First-principles data

[DFT-HSE06] orthorhombic Sr4Ga6O13 (space group Iba2, no. 45): calculated smallest valence-to-conduction band separation at the same k-point = 3.35 eV, crystal density = 5.71 g/cm³, energy above the convex hull of competing phases = 104 meV atom⁻¹
[DFT (LDA)] Sc4SeS3 (space group Cmmm): modulus of rigidity = 59 GPa, elastic modulus (E) = 150 GPa
[DFT-r2SCAN] orthorhombic Fe3Al2 (space group Fdd2, no. 43): formation energy per atom = -0.15 eV per atom
[DFT-r2SCAN] Co2PdSe4 (space group Fd-3m): calculated band gap = 0.00 eV
[r²SCAN+rVV10] orthorhombic La2Ni2Zn (space group Immm, no. 71): magnetization M = 0.00 Bohr magnetons per atom
[r²SCAN+rVV10] ScInSe3 (space group R3m): formation energy per atom = -1.30 eV per atom
[DFT-r2SCAN] Zn3Se2S (space group Cc): formation energy per atom = -0.89 eV per atom
[DFT-r2SCAN] corundum-type indium oxide, (0001) slab: E_surf = 1.36 J/m²
[DFT-r2SCAN] trigonal Ca7Cu16MnS16 (space group P-3m1, no. 164): formation energy per atom = -1.02 eV per atom
[DFT-r2SCAN] K2GeSe3 (space group P-1): magnetization M = 0.00 Bohr magnetons per atom
[DFT-r2SCAN] monoclinic Mg31ReC48 (space group Cm, no. 8): crystal density = 2.92 g/cm³, energy above the convex hull of competing phases = 156 meV atom⁻¹, E_coh = 5.17 eV per atom
[r²SCAN+U+rVV10] SrCuO2(O2) (space group P-1): calculated smallest valence-to-conduction band separation at the same k-point = 1.25 eV
[DFT-r2SCAN] Ca3Ga11 (space group Immm): magnetization M = 0.00 Bohr magnetons per atom
[DFT-r2SCAN] tetragonal TiFe2Al5 (space group I4/mmm, no. 139), no spin: formation energy per atom = -0.25 eV per atom
[DFT-r2SCAN] tetragonal Al2CTe (space group I-42d, no. 122), neutral Al vacancy defect (VAl): change in total cell magnetization due to one vacancy = 1 Bohr magnetons
[r²SCAN, without spin-orbit coupling, over all directions] tetragonal Ba3In2O5F2 (space group I4/mmm, no. 139): conduction-band effective mass = 0.36 m_e
[DFT-r2SCAN] rhombohedral K5CuSb2 (space group R-3m, no. 166), (10-11) slab: E_surf = 0.26 J/m²
[the study of doping limits (r²SCAN, against HSE06's band edges)] monoclinic Sr5Ti2N6 (space group C2/c, no. 15): p-type Fermi level limit above Ev = 0.87 eV
[DFT-r2SCAN] tetragonal ThMn2Si2 (space group I4/mmm, no. 139): formation energy per atom = -0.64 eV per atom
[optB86b-vdW] tetragonal La3Mg2 (space group I4/mmm, no. 139): atomic volume = 31.4 Å³ per atom
[HSE06 with spin-orbit coupling where it matters, at 300 K] monoclinic La4AgO7 (space group C2/m, no. 12) (remark: without spin-orbit coupling): HSE06 electron DOS mass = 3.68 m_e
[DFT-r2SCAN] cubic Y3TlN (space group Pm-3m, no. 221): crystal density = 7.26 g/cm³, energy above the convex hull of competing phases = -74 meV atom⁻¹, E_coh = 4.96 eV per atom, N(EF) = 0.39 per eV per atom
[RPA, on RPBE's structures] tetragonal LaIr2GaSi (space group P4/nmm, no. 129), (001) slab: adsorption energy of CO in the random phase approximation = -1.60 eV
[DFT-r2SCAN] orthorhombic ErRhP (space group Pnma, no. 62): atomic volume = 16.6 Å³ per atom
[DFT-HSE06] orthorhombic Ca2HfO4 (space group Pbca, no. 61): calculated band gap = 6.09 eV
[DFT-r2SCAN] tetragonal K2BaNb2O7 (space group I4/mmm, no. 139), (001) slab: ionization potential (IP) = 4.16 eV
[DFT-r2SCAN] perovskite potassium nickel trifluoride: K0 = 86 GPa [experiment: bulk modulus 85.07 GPa (cubic perovskite, 298 K, adiabatic, from single-crystal elastic constants, ultrasonic pulse)]
[r²SCAN+rVV10] Na3SbTe3 (space group P213), (111) surface: E_surf = 0.36 J/m²
[HSE06+D3] orthorhombic AgCd2AlSe4 (space group Pmn21, no. 31): magnetization M = 0.00 Bohr magnetons per atom
[DFT-r2SCAN] trigonal GdSnSbO6 (space group P312, no. 149), elements: metals: minimum anti-site pair energy = 0.26 eV
[r²SCAN+U+rVV10] spinel cadmium ferrite: formation energy per atom = -1.58 eV per atom [experiment: formation enthalpy -1069.8 kJ/mol]
[DFT-HSE06] monoclinic Ag2CdGeTe2Se2 (space group C2, no. 5): calculated smallest valence-to-conduction band separation at the same k-point = 0.80 eV